DFT results

With r2SCAN+rVV10, we obtain for the reaction O-[C5H15N2Si]* + MoO2Cl2 → O-MoO2Cl* + [C5H15N2Si]Cl at a full inhibitor layer of tris(dimethylamino)(methyl)silane (bound by SiMe(NMe2)3 + H* → SiC5H15N2* + C2H7N; 1.8 per nm²), less one molecule per cell, on amorphous Al2O3 with 7.2 OH per nm² (1.11 nm² cell) (remark: an unconfirmed saddle; one patch of a glass that a learned potential made; the slab has a lower form) a d_TS(Si–Cl), reacting atoms of 2.14 Å, a d_TS(Mo–O), reacting atoms of 1.89 Å, a d_TS(Si–O), reacting atoms of 2.15 Å and a d_TS(Mo–Cl), reacting atoms of 3.26 Å.
Calculations on the reaction O-[C4H12NSi]* + MoCl5 → O-MoCl4* + [C4H12NSi]Cl at a full inhibitor layer of bis(dimethylamino)dimethylsilane (bound by SiMe2(NMe2)2 + H* → SiC4H12N* + C2H7N; 0.7 per nm²) on methylated amorphous SiO₂ as a model for SiOCH, with 2.8 Si–CH₃ nm⁻² and 1.4 OH nm⁻² (in-plane cell area 1.45 nm²) with r2SCAN+rVV10 (remark: one patch of a glass that a learned potential made; the slab may have a lower form) yield a d_TS(Si–Cl), reacting atoms of 2.53 Å, a d_TS(Mo–O), reacting atoms of 2.21 Å, a d_TS(Si–O), reacting atoms of 2.44 Å and a d_TS(Mo–Cl), reacting atoms of 2.36 Å.